1. Cs$_2$(UO$_2$)$_2$(SO$_4$)$_3$ (#113): DFT-r2SCAN formation energy -2.31 eV per atom